DFT results

When Ge dangling-bond defect of the Ge_2O≡Ge type near the interface of HfO2 on Ge(001) (0.4 Å into the Ge from interface 2, the lower (001) face of Ge against HfO2, total charge 0, reaction: Ge-H + H′2 → Ge-H′ + HH′) is calculated with HSE06 (remark: one path at one site in one model; an end point may not be fully relaxed; more than one step, with one saddle converged; not checked against measurements), the TS energy vs. isolated neutral passivated site + H2(g) is 1.17 eV.